PBEsol predicts that Bi2Sb2SeSTe4 (Cm, No. 8) has a mixing energy relative to BiSbSeTe2 and BiSbSTe2 in the Cm structure of 0.412 meV atom⁻¹.